DFT results

H interstitial near the amorphous La<sub>2</sub>O<sub>3</sub>/amorphous SiO<sub>2</sub> interface (layer: amorphous La<sub>2</sub>O<sub>3</sub>, distance from interface 1: 3.1 Å, bonded atoms: 1 La + 1 O (charge +1), 3 La (charge -1)) was studied in r²SCAN (remark: one site in one model; a metastable level in HSE06; the H stays a proton, with its electrons on the stack's own atoms; the same calculation in HSE06 missed its lab check), where its ε(+1/0) − E<sub>VBM</sub>, a-La<sub>2</sub>O<sub>3</sub> equals 3.30 eV and its ε(0/-1) − E<sub>VBM</sub>, a-La<sub>2</sub>O<sub>3</sub> equals 1.84 eV.